First-principles data

- N_O near the a-SiO$_2$/a-InGaZnO$_4$ interface (model 2), depth in a-SiO$_2$ = 1.8 Å, relative to interface 1: hybrid DFT (HSE06) (remark: one site in one model; shallow levels aren't counted) stable charge with the Fermi level at the VBM of amorphous InGaZnO4 2 e, stable charge with the Fermi level at the CBM of amorphous InGaZnO4 -1 e